N on O's site in amorphous InGaZnO4, at an O site originally bonded to Ga at 1.92 Å, Zn at 1.94 Å, Zn at 1.99 Å, Zn at 2.06 Å by HSE06 (remark: a learned potential made the glass; not checked against measurements, and a related check on crystals missed; the RPA puts such levels lower in energy; one site in one model) → (+1/−1) defect level below the bottom of the conduction band 1.21 eV